According to r²SCAN+rVV10, a periodic stack of TiO2 and ZrO2 (100) layers sharing one rutile lattice (bilayer period of 5 + 1 cation planes, mechanically free, symmetry P2) (remark: not checked against measurements; the rutile cell can't hold a distortion that may lower it) has an ECoN(Zr) of 6, a maximum Zr displacement from the ideal position of 0.00 Å and a maximum O displacement from the ideal position of 0.14 Å.
At the scalar-relativistic r²SCAN level, a free pair of neutral boron and barium atoms (lowest-energy state found, with respect to the isolated atoms) (remark: not checked against measurements) shows a pair interaction energy at an interatomic distance of 1 Å of 62.48 eV, a pair interaction energy at an interatomic distance of 1.1 Å of 40.99 eV, a pair interaction energy at an interatomic distance of 1.2 Å of 26.53 eV, a pair interaction energy at an interatomic distance of 1.3 Å of 17.06 eV, a pair interaction energy at an interatomic distance of 1.4 Å of 10.89 eV and a pair interaction energy at an interatomic distance of 1.5 Å of 6.783 eV.
According to r²SCAN+rVV10, Cr(acac)3 adsorbed on α-cristobalite SiO2(101) with 4.9 single silanols per nm² (coverage 0.61 per nm², intact) has a Bader charge on the adsorbate (net, positive for electron loss) of 0.07 e, an adsorbate-induced shift of the vacuum level of -0.79 eV and a size of the Hirshfeld-partitioned spin moment on the adsorbed species of 3.01 μ_B.
According to optB88-vdW//rev-vdW-DF2, hydrogen adatom on CH2CHCH2-precovered iridium (111) (2.9 × 10¹⁴ CH2CHCH2 per cm²) (in-plane cell area 1.03 nm²) (remark: the same calculation in rev-vdW-DF2 missed its lab check on clean surfaces) has a reaction energy of formation from gaseous H2 of -0.47 eV and an E_ads − E_ads(clean surface), positive if weaker of 0.00 eV.
According to PBE0-D3(BJ)/SMD//B3LYP-D4, aqueous-phase Si–O bond scission in the SiO2 model cluster Si(OH)2F-OSi(OH)3 by H2O with the assistance of H2PO4⁻ (associative pathway, 3 additional explicit waters, etchant concentration 1 mol/L) (remark: this method missed its lab check; in ωB97M-V/SMD it lies below a neighboring minimum, so is no barrier from that side) has a relative Gibbs energy of TS2 (2 H transfers, 25 °C, separated reactants = 0) of 14.1 kJ/mol and a fourth transition-state free energy with respect to infinitely separated reactants (silicon–oxygen bond cleavage, 25 °C) of 33.2 kJ/mol.
According to HSE06 + transition-state theory with a kT/h prefactor, a regular In-O bond near the interface of amorphous SiO2 on amorphous InGaZnO4 (model 2) (0.4 Å into the amorphous SiO2 from interface 1, total charge 0, reaction: In-O + H2O → In-OH + H-O) (remark: one path at one site in one model; the bonds that change differ from those named; an end point may not be fully relaxed; may include a change elsewhere in the stack; not checked against measurements) has a base-10 logarithm of the reverse rate constant (s⁻¹) including zero-point energy at 125 °C of 10.7 and a base-10 logarithm of the reverse rate constant (s⁻¹) including zero-point energy at 400 °C of 11.8.
At the PBEsol + Landauer transport level, interstitial C at the asymmetric 48.9° Σ51 (1 -4 0)/(-10 -2 7) grain boundary in bcc Mo (site ranked 77 of 123 by stability with a machine-learned interatomic potential (1 = most stable), 0.81 solute atoms/nm²) (remark: the same calculation in r2SCAN missed its lab check on pure metals' clean boundaries) shows an excess specific resistance relative to the clean boundary of 0.036 fΩ m², a resistance-area product of 1.02 fΩ m², an average reflection probability R for electrons incident from the (1 -4 0) grain of 57.1 %, an average reflection probability R for electrons incident from the (-10 -2 7) grain of 55.0 % and a Landauer–Büttiker conductance per unit area of 0.5505 ×10¹⁵ S/m².
At the HSE06 ΔSCF on r²SCAN geometries level, an In atom (with a share of the trapped electrons; neighbours O at 2.11, 2.14 and 2.20 Å; nearest metal Ga at 2.69 Å; 3.51 Å from the defect) at interstitial H (charge -1; as a hydroxyl; nearest metals Ga at 2.5 Å, In at 2.6 Å, Ga at 2.6 Å, In at 2.8 Å and Ga at 2.9 Å) in amorphous ternary oxide containing indium and gallium in a mole ratio of 1 to 2 (remark: not checked against measurements; a learned potential made the glass; metals trap two of the electrons, and in HSE06 such forms are almost never as stable as charge +1; includes a lasting rearrangement of the glass; without the cell's charged background, about 0.2 eV higher per unit of positive charge) shows an In 3d core-level binding energy shift relative to the In average in the defect-free film of -0.07 eV.